{"compound": "Zn5/Co(0001)", "system": "unreacted with the surface", "method": "r2SCAN+rVV10", "remark": "this method missed its lab check; a larger cell may hold a lower, longer shape; the program warned about an electronic state", "heaped or upright minus flat-lying energy difference [eV]": 0.38}
{"compound": "Cu", "space_group": "Fm-3m", "system": "cleavage through a sheet of Ru on Cu sites in the (100) plane, 3.92 Ru per nm² or 1 per 4 primitive cells of the plane, neutral cell, cut between atomic planes 1.79 Å apart", "method": "PBEsol on rescaled r2SCAN geometries", "remark": "not checked against measurements; may be of another magnetic state", "change in the work of rigid separation from the pure host value, per ruthenium atom [eV]": 0.71, "peak cohesive stress in unrelaxed cleavage, approximated by the stress at r2SCAN's peak-stress opening [GPa]": 27.9, "estimated change in peak cohesive stress (σ_max − σ_max,pure)/σ_max,pure at the r2SCAN peak-traction opening [%]": 12.0}
{"compound": "hydroxylated α-cristobalite SiO₂(101) with 4.9 single silanols per nm²", "system": "reaction O-H* + SbBr3 → O-SbBr2* + HBr (first ligand exchange), surface cell area 1.63 nm²", "method": "RPBE//r2SCAN+rVV10", "remark": "r2SCAN+rVV10 missed its lab check on barriers; a higher saddle may lie on the way", "forward reaction barrier from the adsorbed state [eV]": 1.00, "transition-state energy relative to the separated reactants [eV]": 1.11, "backward barrier from the adsorbed products [eV]": 0.45, "overall energy barrier including desorption (largest rise from any state to a later one) [eV]": 1.11}
{"compound": "YF₃(010) with a single YF₃ unit added", "system": "reaction YCl* + 2 F* → YF2Cl(g) at the added Y atom (originally bonded to 6 F), surface unit cell of 1.66 nm²", "method": "HSE06-D3(BJ)//r2SCAN+rVV10", "remark": "not checked against measurements", "energy cost of releasing the etch product from the surface into the gas phase [eV]": 3.31}
{"compound": "MoSi₂ (molybdenum disilicide)", "space_group": "I4/mmm, No. 139", "system": "(001) cleavage through a layer of substitutional Si on Mo sites, C11b-type, 2.44 Si atoms/nm², i.e. 1 per 4 in-plane primitive cells, neutral supercell, 1.33 Å gap between cut planes, Si on both fracture surfaces", "method": "r²SCAN", "rigid decohesion energy at an opening of 0.25 Å [J/m^2]": 0.347, "rigid decohesion energy at an opening of 0.45 Å [J/m^2]": 0.878, "rigid decohesion energy at an opening of 0.52 Å [J/m^2]": 1.078, "rigid decohesion energy at an opening of 0.65 Å [J/m^2]": 1.447, "rigid decohesion energy at an opening of 0.9 Å [J/m^2]": 2.107, "rigid decohesion energy at an opening of 1.4 Å [J/m^2]": 3.102}
{"compound": "substitutional As_Si near the interface of Si₄O₅N₂ with an Si(001) substrate", "system": "interface 2, depth 1.6 Å into a-Si₄O₅N₂, CN(N) = 1, CN(O) = 3", "method": "HISS", "remark": "one site in one model; includes a wider rearrangement of the stack; not converged with the cell's size; the same calculation in HSE06 missed its lab check", "effective correlation energy U (negative for negative-U behavior), charge state 0 [eV]": 0.62}
{"compound": "In dangling bond (backed by two As and two O) with added H near the interface of Al2O3 on In-terminated InAs(001)", "system": "distance into InAs from interface 1: 1.0 Å (upper cation-terminated (001) face of InAs, Al₂O₃ overlayer)", "method": "HSE06", "remark": "one site in one model; a lower structure may be missing; a form with H as a separate proton is probably lower; not checked against measurements", "ΔE(passivation) with H₂ molecules as the source or sink of atoms, for εF at midgap in InAs (negative values exothermic) [eV]": 1.78}
{"compound": "Te-doped 2H-WS₂ (P63/mmc) with 2.08% of S sites substituted (7.7×10²⁰ cm⁻³)", "system": "layered crystal in bulk form, neutral dopant superlattice, r2SCAN+rVV10 cell parameters of the undoped host, SOC excluded", "method": "TASK on r2SCAN+rVV10 geometries", "remark": "not checked against measurements", "height of the conduction valley at 0.25 of the K-to-H distance above the conduction band minimum in the pristine host [eV]": 0.022, "doping-induced change in the energy of the conduction valley at 0.25 of the way along K→H relative to the CBM [eV]": 0.061}
{"compound": "As vacancy near the interface of pseudomorphic In₀.₅Ga₀.₅P on GaAs(001)", "system": "7.7 Å from interface 1 on the GaAs side, site with 4 Ga neighbors", "method": "HSE06", "remark": "one site in one model", "net magnetic moment (spin only) in charge state +2 [μB]": 1, "d_min(Ga–Ga) across the vacancy, q = +2 [Å]": 4.26, "largest Hirshfeld-projected spin on any one atom, an Ga atom, charge state +2 [μB]": 0.21}
{"compound": "Ge(001)-2x1:H", "system": "reaction GeCl2(g) + H* → GeHCl2* (insertion in a surface bond) at a surface Ge atom, surface cell area 2.56 nm²", "method": "RPBE//r2SCAN+rVV10", "remark": "not checked against measurements", "forward reaction barrier from the adsorbed state [eV]": 1.00, "transition-state energy relative to the separated reactants [eV]": 1.21, "reverse reaction barrier [eV]": 1.52, "effective energy barrier (largest climb from any state to any later state on the path) [eV]": 1.21}
{"compound": "elementary step HCOOH(ad) → COOH(ad) + H(ad) on acac-modified Mo(321) (ligand density 1.8 nm⁻²)", "system": "1.67 nm² cell, acac: acetylacetonate", "method": "harmonic transition-state theory on optB88-vdW//rev-vdW-DF2", "remark": "the same calculation in rev-vdW-DF2 missed its lab check on clean surfaces' barriers; the layer has a lower arrangement that the search missed", "log₁₀ of the forward rate constant kf (s⁻¹) at 200 °C": 10.8, "log₁₀ of the forward rate constant kf (s⁻¹) at 300 °C": 11.2, "log₁₀ of the forward rate constant kf (s⁻¹) at 400 °C": 11.4, "lg(k_rev/s⁻¹) at 300 °C, site-normalised, unit coverages": 4.7}
{"compound": "gas-phase reaction Ni(NH₂)Cl + NH₃ → Ni(NH₂)₂ + HCl", "method": "PW6B95-D3(BJ)//ωB97X-D3(BJ)", "remark": "the same calculation in ωB97M-V missed its lab check on transition metals' reaction enthalpies", "heat of reaction ΔH at 298 K [kJ/mol]": 104.6}
{"compound": "fragmentation of surface-bound AlH(CH₃)₂ into surface-bound AlH(CH₃) and CH₃ on Al₃Sc(111) with Al/Sc termination and a pre-existing Sc adlayer of 10.3 atoms nm⁻²", "system": "1.16 nm² surface supercell", "method": "harmonic transition-state theory on r2SCAN+rVV10//rev-vdW-DF2", "remark": "the same calculation in rev-vdW-DF2 missed its lab check on clean surfaces' barriers; the program warned about an electronic state; it may split as it lands; further bonds break past the saddle", "log₁₀ of the forward rate constant kf (s⁻¹) at 200 °C": 10.7, "log₁₀ of the forward rate constant kf (s⁻¹) at 300 °C": 11.2, "log₁₀ of the forward rate constant kf (s⁻¹) at 400 °C": 11.5}
{"compound": "Ni(CO)₄ on Al/Ni-terminated NiAl(110) with 2.1 preadsorbed CH₃CH(CH₂)CH₃ per nm²", "system": "0.94 nm² surface supercell", "method": "rev-vdW-DF2", "remark": "an adsorbed state may be short-lived", "shortest adsorbate-surface Ni-Ni bond length [Å]": 2.52, "shortest Ni–Al bond length between adsorbate and surface [Å]": 2.67, "shortest C–Ni bond length between adsorbate and surface [Å]": 1.79, "maximum Ni-C bond length within the adsorbate [Å]": 2.12, "maximum C-O bond length within the adsorbate [Å]": 1.18}
{"compound": "reaction Ir(CH2CH)(C2H4)(acac)* → Ir(CH2CH)(acac)* + C2H4* on Ir(100)", "system": "acac: acetylacetonate", "method": "harmonic transition-state theory on r2SCAN+rVV10//rev-vdW-DF2", "remark": "the same calculation in rev-vdW-DF2 missed its lab check on barriers; DFT didn't follow the whole path", "log₁₀ of the forward rate constant kf (s⁻¹) at 200 °C": 6.2, "log₁₀ of the forward rate constant kf (s⁻¹) at 300 °C": 7.4, "log₁₀ of the forward rate constant kf (s⁻¹) at 400 °C": 8.2, "lg(k_rev/s⁻¹) at 300 °C, site-normalised, unit coverages": 5.8}
{"compound": "a-InGaZnO₄ surface at a coverage of 6.9 OH/nm²", "system": "band of the Ga-O stretch of OH bonded to Ga (the higher in wavenumber of 2 such; one mode per cell) at the reacting site after the step O-ZrCl3* + H2O → O-ZrCl2(OH)* + HCl (earlier: ZrCl4 binds at O-H and loses Cl as HCl), 1.2 nm² supercell", "method": "rev-vdW-DF2", "remark": "one small patch, and a learned potential made the glass; other bonds also changed, which the equation doesn't show; the product may have lower forms", "mean bond distance of the stretching bonds [Å]": 1.804}